Simulation summary

r2SCAN gives Ti8In (I4/mmm) a Re εr at 633 nm wavelength of -2.8 and an imaginary dielectric function ε2(633 nm) of 23.
r2SCAN+rVV10 gives Bi2InSe4 (R-3m) a Re εr at 633 nm wavelength of 8.9 and an imaginary dielectric function ε2(633 nm) of 14.
r2SCAN gives Mo2GaB (P6_3/mmc) a Re εr at 633 nm wavelength of 5.9 and an imaginary dielectric function ε2(633 nm) of 15.
r2SCAN gives Tb2Au2Sn (P4/mbm) a Re εr at 633 nm wavelength of -0.31 and an imaginary dielectric function ε2(633 nm) of 24.
r2SCAN gives ordered Pt2Sn0.5Si0.5 (R-3m) a Re εr at 633 nm wavelength of -9.3 and an imaginary dielectric function ε2(633 nm) of 22.
r2SCAN predicts that Ba2BiZnO6 (Fm-3m) has a Re εr at 633 nm wavelength of 1.9 and an imaginary dielectric function ε2(633 nm) of 1.6.
r2SCAN+rVV10 gives Ba2Pt (R-3m) a Re εr at 633 nm wavelength of -1.4 and an imaginary dielectric function ε2(633 nm) of 6.5.
r2SCAN+rVV10 predicts that LiSc2Te3 (Immm) has a Re εr at 633 nm wavelength of 9.3 and an imaginary dielectric function ε2(633 nm) of 2.7.
r2SCAN predicts that CoPtCu (P4/nmm) has a Re εr at 633 nm wavelength of -13 and an imaginary dielectric function ε2(633 nm) of 23.
r2SCAN predicts that LaMg2PtGa (I4mm) has a Re εr at 633 nm wavelength of -11 and an imaginary dielectric function ε2(633 nm) of 15.
r2SCAN gives La2NiCu5 (Cmcm) a Re εr at 633 nm wavelength of -6.9 and an imaginary dielectric function ε2(633 nm) of 18.
r2SCAN predicts that Pt2Cu3Ga (C2/c) has a Re εr at 633 nm wavelength of -6.7 and an imaginary dielectric function ε2(633 nm) of 19.
r2SCAN predicts that SrRhPb (C2/m) has a Re εr at 633 nm wavelength of -4.6 and an imaginary dielectric function ε2(633 nm) of 16.
r2SCAN gives HfAu4Zn2 (R-3m) a Re εr at 633 nm wavelength of -8.8 and an imaginary dielectric function ε2(633 nm) of 18.
r2SCAN predicts that Au4InBi (Cmcm) has a Re εr at 633 nm wavelength of -17 and an imaginary dielectric function ε2(633 nm) of 23.
r2SCAN predicts that Mg2Co3P (P6_3/mmc) has a Re εr at 633 nm wavelength of 1.7 and an imaginary dielectric function ε2(633 nm) of 20.
r2SCAN predicts that MgRu2Sb (Fm-3m) has a Re εr at 633 nm wavelength of 11 and an imaginary dielectric function ε2(633 nm) of 13.
r2SCAN gives Ni5PdZn6 (Cmmm) a Re εr at 633 nm wavelength of -7.2 and an imaginary dielectric function ε2(633 nm) of 15.
r2SCAN gives Ba2Pd6SiB (R-3m) a Re εr at 633 nm wavelength of 3.9 and an imaginary dielectric function ε2(633 nm) of 18.
r2SCAN gives YNiB4 (I4/mmm) a Re εr at 633 nm wavelength of 1.1 and an imaginary dielectric function ε2(633 nm) of 17.
r2SCAN predicts that Ca3Pt2Zn4 (C2/m) has a Re εr at 633 nm wavelength of -7.0 and an imaginary dielectric function ε2(633 nm) of 13.
r2SCAN gives half-Heusler MnPdSb a Re εr at 633 nm wavelength of 4.6 and an imaginary dielectric function ε2(633 nm) of 5.9.
r2SCAN predicts that Ti2RuAl3 (P6_3/mmc) has a Re εr at 633 nm wavelength of -4.6 and an imaginary dielectric function ε2(633 nm) of 21.
r2SCAN+rVV10 predicts that EuMnBi2 (I4/mmm) has a Re εr at 633 nm wavelength of 4.7 and an imaginary dielectric function ε2(633 nm) of 11.